First-principles data

DFT-PBE run on tetragonal Rb (I4/mmm) finished: calculated band gap = 0.0 eV; vs observed: Rb (Im-3m): band gap 0 eV (a metal, no gap)